With r²SCAN, we obtain for trigonal RbCaSbBr$_{6}$ in P$\bar{3}$1c a CBM effective mass of 3.60 m_e.
Calculations on monoclinic Ta$_{2}$SnO$_{6}$ in C2/m with r²SCAN (remark: doubtful) yield a CBM effective mass of 0.97 m_e.
Calculations on monoclinic B$_{2}$S$_{2}$O$_{9}$ in C2 ((001)-plane biaxial strain: +1%) with LDA yield a CBM effective mass of 1.02 m_e.
Calculations on orthorhombic TeO$_{3}$ in Ama2 with r2SCAN+D3(BJ) yield a CBM effective mass of 0.47 m_e.